Compound, Case, Functional, Remark, log10 of the Ru(0001)/SiOCH uptake rate ratio at 250 °C, log10 of the Ru(0001)/SiOCH uptake rate ratio at 350 °C
"bare Ru(0001) surface versus a methylated amorphous SiO₂ surface used to model SiOCH, with 2.8 Si-CH₃ and 1.4 OH per nm²", "initial uptake of bis(ethylcyclopentadienyl)ruthenium after the inhibitor hexafluoroacetylacetone (enol) (100 Pa; a layer with a one-molecule gap in each cell wherever it stays), p_precursor = 10 Pa", transition-state theory on r2SCAN+rVV10 (no better than guessing on published processes), "this method missed its lab check on sticking probabilities; first steps on ideal surfaces, not a film's selectivity; one patch of a glass that a learned potential made; the slab may have a lower form; this approach missed its lab check on selectivity; uptake on Ru(0001) may be too high; uptake on SiOCH may be too high", 18.6, 15.6